Calculated properties

| Crystal | Symmetry | System | Method | Remark | Result |
|---|---|---|---|---|---|
| θ-Al2O3 | - | platinum interstitial (Pt(i)), in the lowest form on its migration path | r2SCAN meta-GGA | a rival form or path lies close; not checked against measurements | min eig(Pij), elastic dipole tensor, q = +2, EF − E_VBM = 0 (positive for expansion) 25.7 eV; median eigenvalue of Pij for q = +2 and EF = Ev (positive = lattice expansion) 32.7 eV; most positive principal value of the elastic dipole tensor for charge state +2, Fermi level pinned at the VBM (positive for an expansive defect) 35.2 eV |
| m-ZrO2 | - | complex formed by an yttrium dopant on a zirconium site and a magnesium dopant on a zirconium site (Y(Zr)–Mg(Zr)), in its lowest form at each charge | r2SCAN meta-GGA | not checked against measurements | min eig(Pij), elastic dipole tensor, q = -1, EF − E_VBM = 0 (positive for expansion) -0.4 eV; median eigenvalue of Pij for q = -1 and EF = Ev (positive = lattice expansion) 5.5 eV; most positive principal value of the elastic dipole tensor for charge state -1, Fermi level pinned at the VBM (positive for an expansive defect) 16.4 eV |
| cubic BN | F-43m, #216 | complex formed by the hydrogen interstitial and a beryllium dopant on a boron site (H(i)–Be(B)), in its lowest form at each charge | HSE06 hybrid DFT | the pair may not be bound; not checked against measurements | min eig(Pij), elastic dipole tensor, q = -2, EF − E_VBM = 0 (positive for expansion) 15.6 eV; median eigenvalue of Pij for q = -2 and EF = Ev (positive = lattice expansion) 18.9 eV; most positive principal value of the elastic dipole tensor for charge state -2, Fermi level pinned at the VBM (positive for an expansive defect) 24.7 eV |
| orthorhombic Si2N2O | Cmc21, #36 | complex formed by oxygen on the nitrogen site and a boron dopant on a silicon site (O(N)–B(Si)), in its lowest form at each charge | HSEsol | not checked against measurements | minimum principal component of the elastic dipole tensor for q = 0 (positive = expansive) -13.5 eV; median of the three elastic dipole tensor eigenvalues for the defect with charge 0 (positive when the crystal tends to expand) -6.7 eV; largest eigenvalue of the defect force-dipole tensor at charge 0 (positive when the defect expands the lattice) 2.0 eV |